- tetragonal Nb₃IrNi₂ (space group P4/mmm, no. 123): PET-OMat-S (machine-learned potential) min. optical phonon freq. at Γ (imag. as negative) 77.04 cm-1
- cubic NaMgSb (space group F4̄3m, no. 216): PET-OMat-S (machine-learned potential) min. optical phonon freq. at Γ (imag. as negative) 169.4 cm-1
- YSc2InN4 (space group R3m): MACE-MPA-0+D3(BJ) (machine-learned potential) min. optical phonon freq. at Γ (imag. as negative) 93.72 cm-1
- La2NiZnC (space group P4/mmm): GGA-PBEsol min. optical phonon freq. at Γ (imag. as negative) 15.99 cm-1
- tetragonal ZrAuZn₂ (space group P4/mmm, no. 123): HSE06 min. optical phonon freq. at Γ (imag. as negative) 83.94 cm-1
- Rb2SnH6 (space group P-3m1), on the lattice of K2SnH6: MACE-MPA-0 (machine-learned potential) min. optical phonon freq. at Γ (imag. as negative) 73.78 cm-1
- orthorhombic Ga₃PN₂ (space group Cmc2₁, no. 36): PET-MAD-S 1.6 (machine-learned potential) min. optical phonon freq. at Γ (imag. as negative) 108.1 cm-1
- tetragonal Sn₂PbSi₅ (space group P4̄2m, no. 111), on the lattice of Sn2GeSi5: HSE06 min. optical phonon freq. at Γ (imag. as negative) 49.15 cm-1